According to LAK ΔSCF on r²SCAN geometries, an O atom (bonded to 2 Hf at 1.97 to 2.04 Å and 1 La at 2.41 Å; bonded to the added La; 2.7 Å into the monoclinic HfO2(001) from the electrode's outer plane) at La on Ti's site (0.5 Å outside the electrode's outer plane) in a stack of monoclinic HfO$_2$(001) sandwiched between Ti$_3$AlC(001) electrodes (remark: atoms' shifts narrowly missed their lab check; one small model of the interface; atoms move off their sites; the stack's own moments are left out; the shift's zero is unsure by a few tenths of an eV) has an O 1s CLS vs. the average BE 3–5.5 Å from the metal in defect-free m-HfO$_2$(001) of -1.01 eV.
At the r²SCAN level, an O atom (bonded to 1 Ga and 2 Zn; 3.22 Å from the defect) at an O vacancy with one H 2.4 Å away (charge -1; as H on metal; the missing O was bonded to 1 Ga and 3 Zn; the metals nearest to the vacant site are Zn at 1.6 Å, Ga at 1.8 Å, Zn at 2.0 Å, Zn at 2.5 Å and Zn at 3.5 Å) in amorphous GaZnO_x (Ga/Zn = 1/2) (remark: such values missed their lab check; a learned potential made the glass; metals trap two of the electrons, and in HSE06 such forms are almost never as stable as charge +1) shows a ¹⁷O quadrupole coupling C_Q (eQV_zz/h) of 5.83 MHz and a η$_Q$ of 0.20.